First-principles data

Compound, System, Method, Remark, Result
a-HfO2 with an OH site density of 6.7 sites/nm², "tetrakis(dimethylamido)hafnium adsorbed on a full inhibitor layer of aniline (bound by aniline + OH* → C6H6N* + H2O; 4.2 per nm²), slab cell with a surface area of 1.19 nm²", transition-state theory on rev-vdW-DF2//r²SCAN+rVV10, not checked against measurements; one patch of a glass that a learned potential made; with estimated vibrations, "150 °C rate constant for desorption as the intact molecule, as log10(k/s⁻¹) 12.9"
bare Ru(0001) slab, "bis(ethylcyclopentadienyl)ruthenium adsorbed on a full inhibitor layer of 1,3-dimethylimidazol-2-ylidene (bound by IMe → C5H7N2* + ½ H2; 3.8 per nm²), slab cell with a surface area of 1.57 nm²", transition-state theory on rev-vdW-DF2//r²SCAN+rVV10, not checked against measurements; with estimated vibrations, "150 °C rate constant for desorption as the intact molecule, as log10(k/s⁻¹) 12.5"
a-Al2O3 with an OH site density of 7.2 sites/nm², "MoCl5 adsorbed on a full inhibitor layer of ethanol (bound by EtOH + OH* → C2H5O* + H2O; 5.4 per nm²), less one molecule per cell,, slab cell with a surface area of 1.11 nm²", transition-state theory on rev-vdW-DF2//r²SCAN+rVV10, not checked against measurements; one patch of a glass that a learned potential made; the slab has a lower form; with estimated vibrations, "250 °C rate constant for desorption as the intact molecule, as log10(k/s⁻¹) 12.6"
clean TiN(100), "(1-ethyl-1,4-cyclohexadiene)(ethylbenzene)ruthenium adsorbed on a full inhibitor layer of ethanol (bound by EtOH → C2H5O* + ½ H2; 6.7 per nm²), slab cell with a surface area of 1.78 nm²", transition-state theory on optB88-vdW//r²SCAN+rVV10, not checked against measurements; its electronic state is in doubt; with estimated vibrations, "150 °C rate constant for desorption as the intact molecule, as log10(k/s⁻¹) 10.8; 250 °C rate constant for desorption as the intact molecule, as log10(k/s⁻¹) 12.4"